* (10-10)-oriented wurtzite SiC surface, H-terminated 13.3 Å slab: PET-OMAD-S (machine-learned potential) excess energy per unit surface area vs. the bulk and free H2 molecules -0.026 J/m^2
* Cr3AlO4Cl4, neutral Cr vacancy defect (6-fold site) in a sheet, supercell size: 24 atoms, reference: pure elements: r2SCAN (remark: doubtful: it includes the strain energy of another functional's geometry) E_f 6.42 eV
* monoclinic MgI2O6 (space group P21, No. 4), F substituting for O (site 1 of 6), 8.33% F-doped: HSE03 (remark: doubtful) computed width of the largest electronic gap close to EF 1.654 eV
* tetragonal CoNiAl2 (space group P4/mmm, No. 123), Au substituting for Ni, 12.5% Au-doped: vdW-DF-C09 DOS near EF (about ±0.4 eV) 0.512 states/eV per atom, spin polarization around the Fermi energy 4.03 %, total spin moment per cell 4.167 μ_B, highest spin moment of any atom 0.520 μ_B